First-principles data

r2SCAN gives an O atom (bonded to 3 In and 1 Zn; 2.69 Å from the defect) at an O vacancy holding one H (charge +1; as H on metal; the missing O was bonded to 2 In and 1 Zn; nearest metals In at 2.1 Å, In at 2.1 Å, Zn at 2.3 Å, Ga at 2.9 Å and Zn at 3.1 Å) in amorphous InGaZnO₄ (remark: not checked against measurements; a learned potential made the glass; the structure isn't a minimum in HSE06; without the cell's charged background, about 0.2 eV higher per unit of positive charge; with the core hole its sign may differ) an O 1s XPS binding energy shift (initial-state approximation) referenced to the mean of all O sites in the defect-free film of -0.02 eV and an O 1s binding energy shift without final-state effects, relative to the same atom in the absence of the defect of 0.01 eV.